Simulation summary

Q: What does PBEsol give for P at the Σ5 (310)[001] symmetric tilt grain boundary in fcc Cu (solute coverage 1.24 atoms/nm²) (remark: the same calculation in r2SCAN missed its lab check)?
A: The E$_{seg}$ at the most stable site (reference: most stable site in bulk Cu, negative = bound) is -0.71 eV.